Compound & Symmetry & System & Method & Remark & Relaxation energy (charge +3, from the geometry of charge +2) [eV] & Relaxation energy (charge +2, from the geometry of charge +3) [eV] \\
\hline
monoclinic HfO2 & P21/c & P on O's site, on the O site with 3 Hf neighbours at a mean 2.08 Å, net spin 0 μB at charge +3 and 1 μB at charge +2, in a metastable form at charge +3 & DD-r2SCAN & it has rearranged away from the named sites; one charge is never the lowest (negative U); such values missed their lab check & 2.22 & 1.55 \\